First-principles data

InAs (F-43m), uniaxial deformation normal to the (100) planes, Poisson effect suppressed / RPBE / true tensile stress (at 36% tensile strain) 11.5 GPa / true tensile stress (at 39% tensile strain) 11.5 GPa / true tensile stress (at 42% tensile strain) 11.4 GPa / true tensile stress (at 45% tensile strain) 11.2 GPa